- c-Si, Zr_i, charge 0, spin 1, about C3v symmetry, nucleus: Si with 4 Si at 2.31 to 2.35 Å, 4.84 Å from the atom with the most spin, mean of 3 alike: PBEsol on HSE06 geometries (remark: the ground state is unsure; not fully relaxed; the isotropic part lacks core polarization) A_iso(²⁹Si) -11.2 MHz, anisotropic ²⁹Si hyperfine constant b (A∥ = a + 2b) -0.61 MHz
- 4H-SiC (P63mc), Y on Si's site, 4H polytype, charge 0, spin 1/2, on the quasi-cubic site of Si, about Cs symmetry, nucleus: Si with 4 C at 1.87 to 1.89 Å, 4.46 Å from the atom with the most spin, mean of 2 alike: r2SCAN on HSE06 geometries (remark: rough, as it's sensitive to the k-mesh; the isotropic part lacks core polarization) A_iso(²⁹Si) -2.77 MHz, anisotropic ²⁹Si hyperfine constant b (A∥ = a + 2b) -2.71 MHz